DFT results

An Al atom (bonded to 1 H at 1.68 Å and 4 O at 1.78 to 1.96 Å; bonded to the added H; 1.6 Å into the amorphous Al2O3 from the interface) at interstitial H (charge -1; 2.2 Å into the amorphous Al2O3 from the interface) in a stack of amorphous SiO2 with an amorphous Al2O3 overlayer was studied in HSE06 ΔSCF (remark: atoms' shifts narrowly missed their lab check; one small model of the interface; includes a wider rearrangement of the stack; the frozen core made Al's shifts 12% off in test molecules), where its EB(Al 2p, with defect) − EB(Al 2p, same atom without defect) equals -0.80 eV. Within HSE06 ΔSCF on r²SCAN geometries, the C–La complex (C_O–La_Al) in sapphire (Al2O3) (charge 0, atom: Al with 4 O at 1.76 to 2.19 Å and 1 C at 1.91 Å, 1.9 Å from the defect) (remark: such values missed their lab check, which had only other elements) is found to have an Al 2p core-level binding energy shift from the defect-free crystal of -0.81 eV.